DFT results

Compound  System  Method  Remark  Result
free-standing HfO2 slab (parent phase: polar orthorhombic Pca21, orientation: (001), cation layers: 2)  1 by 2 cell, polar axis c, positive face gains and negative face loses 1 O²⁻ per 52 Å² cell, face names follow the film's polarization when cut  PBEsol on r2SCAN+rVV10 geometries  not checked against measurements; the film left that phase as it relaxed, and what it became depends on the search  excess energy per surface area (mean of both faces, relative to the crystal) 1.334 J/m²; energy relative to the bulk monoclinic (P21/c) phase 1150.4 meV per cation; vacuum level at the polarization's positive face minus that at its negative face 0.00 eV
Mo(110) clean surface  reaction NH2* → NH* + H* (ligand's decomposition on a metal; following NH3 → NH2* + H), 1.12 nm² surface cell  RPBE//r2SCAN+rVV10  not checked against measurements  reaction energy -0.74 eV; reaction energy (to the product, at the best site found) -0.81 eV